DFT results

slab of GaN with Si3N4-covered polar faces, N atom (bonded to 2 Si at 1.73 Å and 1 Ga at 1.94 Å; 2.6 Å from the defect's centre; 1.2 Å into the amorphous Si3N4 from the interface at the Ga face (0001) of GaN) at an N vacancy (charge 0; spin moment 1 μB; 3.4 Å into the amorphous Si3N4 from the interface at the Ga face (0001) of GaN) in a stack | HSE06 (remark: one small model of the interface) | IAO-derived net atomic charge q(N) in the ground state -1.05 e
all-amorphous Al2O3-on-InGa3Zn2O8 stack, added N atom (bonded to 1 H at 1.01 Å and 3 Al at 1.81 to 1.94 Å; 0.8 Å into the amorphous Al2O3 from the interface) at an O vacancy with added NH (charge 0; 0.6 Å into the amorphous Al2O3 from the interface) in a stack | HSE06 (remark: one small model of the interface; includes a wider rearrangement of the stack) | IAO-derived net atomic charge q(N) in the ground state -1.02 e
Si3N4 on (111)-oriented Si, N atom (bonded to 1 H at 1.01 Å and 2 Si at 1.67 to 1.72 Å; 5.7 Å from the defect's centre; 1.5 Å into the amorphous Si3N4 from the interface) at an N vacancy (charge 0; spin moment 1 μB; 1.2 Å into the amorphous Si3N4 from the interface) in a stack | HSE06 (remark: one small model of the interface) | IAO-derived net atomic charge q(N) in the ground state -1.04 e
Si2N2O on (001)-oriented Si, N atom (bonded to 1 H at 1.03 Å and 3 Si at 1.83 to 1.93 Å; 4.6 Å from the defect's centre; 4.7 Å into the amorphous Si2N2O from the other interface) at an O vacancy (charge +2; 2.8 Å into the amorphous Si2N2O from the interface) in a stack | HSE06 (remark: one small model of the interface) | IAO-derived net atomic charge q(N) in the ground state -0.94 e
Si3N4 on the polar faces of Al0.25Ga0.75N, N atom (bonded to 3 Si at 1.65 to 2.01 Å; 1.6 Å from the defect's centre; 3.7 Å into the amorphous Si3N4 from the interface at the N face (000-1) of Al0.25Ga0.75N) at an N vacancy (charge +1; 2.3 Å into the amorphous Si3N4 from the interface at the N face (000-1) of Al0.25Ga0.75N) in a stack | HSE06 (remark: one small model of the interface; includes a wider rearrangement of the stack; a bond of the stack has broken; a lower structure may be missing) | IAO-derived net atomic charge q(N) in the ground state -1.13 e
amorphous Al2O3 on amorphous InGaZnO4, added N atom (bonded to 2 O at 1.30 to 1.36 Å and 1 Zn at 2.11 Å; 3.5 Å into the amorphous InGaZnO4 from the interface) at N on O's site with added H (charge +5; spin moment 1 μB; 3.7 Å into the amorphous InGaZnO4 from the interface) in a stack | HSE06 (remark: one small model of the interface; includes a wider rearrangement of the stack; an unsure alignment; atoms move off their sites) | IAO-derived net atomic charge q(N) in the ground state -0.02 e
Al2O3 on GaN(0001), N atom (bonded to 3 Ga at 1.85 Å; 2.1 Å from the defect's centre; 3.5 Å into the GaN from the interface at the N face (000-1) of GaN) at a Ga vacancy (charge -2; spin moment 1 μB; 4.2 Å into the GaN from the interface at the N face (000-1) of GaN) in a stack | HSE06 (remark: one small model of the interface; the glass has partly ordered) | IAO-derived net atomic charge q(N) in the ground state -0.91 e